## ordered Ba0.75Sr0.25O (Cmmm)
DFT-r2SCAN results
ΔE(VB1–VB2): 0.00 eV

## ZrTh2Ca3N6 (C2/m)
DFT-r2SCAN results
ΔE(VB1–VB2): 0.00 eV

## TaO(PO4) (Pnma)
DFT-r2SCAN results
ΔE(VB1–VB2): 0.00 eV

## MgSe (magnesium selenide) (R3m)
r²SCAN+rVV10 results
ΔE(VB1–VB2): 0.00 eV